{"formula": "model native oxide of W: a-WO3, 4.1 OH nm⁻²", "case": "reaction O-H* + MoCp2H2 → O-MoH2(C5H5)* + CpH (MoCp2H2 = bis(cyclopentadienyl)dihydridomolybdenum), 1.46 nm² supercell, gas pressure 10 Pa", "xc": "transition-state theory on r2SCAN+rVV10", "remark": "this method missed its lab check on sticking probabilities; one patch of a glass that a learned potential made", "Arrhenius activation energy of the reaction from the adsorbed state (250 °C) [eV]": 0.94, "log10 of the prefactor of the reaction from the adsorbed state in s⁻¹ (250 °C)": 12.3, "log10 of the rate constant of the reaction from the adsorbed state in s⁻¹ (250 °C)": 3.2, "log10 of the reverse rate constant in s⁻¹ (250 °C)": 10.2, "log10 of the reaction probability per collision (250 °C)": -5.3}
{"formula": "bare monoclinic HfO2(-111)", "case": "ordered monolayer of the carboxylic acid C13H26O2 (R-COOH → RCOO* + H*, R = dodecyl, H* on a surface anion), 4.58 molecules per nm², 2 per cell", "xc": "rev-vdW-DF2", "number of gauche bonds in the tails [per cell]": 0, "mean number of bonds to the surface [per molecule]": 1.5, "mean bond length from the molecule's O to the surface's Hf [Å]": 2.18}